DFT results

crystal; space group; case; theory; CBM depth below vacuum [eV]
strontium stannate; No. 74; (101) surface plane, Sr2O2-terminated, with O beneath, from the bulk band edges; r2SCAN meta-GGA; 1.9
Mg4ZnO5; C2/m; (101) surface, ending in Mg4ZnO5 over Mg4ZnO5, from the bulk band edges; HSE06 hybrid DFT; 0.6
Sr2AlMoO6; No. 139; (101) surface plane, terminated by half a layer of Al, with SrO3 beneath, from the bulk band edges; r²SCAN+U; 3.5
K6Ti2O7; P21/c; (10-2) surface, ending in KO over K, from the bulk band edges; r2SCAN meta-GGA; 0.0
C2H10CdCl4N2; P21/c; (100) surface, ending in Cl over Cd, from the bulk band edges; HSE06 hybrid DFT; 3.3
Sr2Sc2(B2O5)(BO3)2; No. 2; (010) surface plane, O-terminated, with SrO beneath, from the bulk band edges; r2SCAN meta-GGA; 1.5
cesium silver antimony chloride double perovskite; -; (111) surface plane, terminated by half a layer of Ag, with CsCl3 beneath, from the bulk band edges; r²SCAN+rVV10; 3.4
YSc5N6; No. 12; (131) surface plane, YSc5N6-terminated, with YSc5N6 beneath, from the bulk band edges; HSE06 hybrid DFT; 3.0
CdBeS2; No. 26; (010) surface plane, Cd-terminated, with S beneath, from the bulk band edges; r2SCAN meta-GGA; 3.3
half-Heusler YPdSb; -; (111) surface plane, terminated by half a layer of Y, with Pd beneath, from the bulk band edges; r2SCAN meta-GGA; 2.0
olivine-type LiScSiO4; -; (100) surface plane, Sc-terminated, with 2 O beneath, from the bulk band edges; HSE06 hybrid DFT; -1.1
La6Ti3S14; No. 143; (01-11) surface plane, terminated by half a layer of LaS, with La beneath, from the bulk band edges; r2SCAN meta-GGA; 3.3
copper metaborate; No. 122; (110) surface plane, O-terminated, with CuBO beneath, from the bulk band edges; r2SCAN meta-GGA; 6.1
C13H13AgN4O3S; No. 2; (-111) surface plane, terminated by half a layer of H, with CH beneath, from the bulk band edges; r²SCAN+rVV10; 3.5
Cu2MgSnTe4; No. 82; (110) surface plane, Te-terminated, with CuSn beneath, from the bulk band edges; HSE06 hybrid DFT; 4.5
ZrVO4; I41/a; (112) surface, ending in O over 2 O, from the bulk band edges; r²SCAN+U; 5.2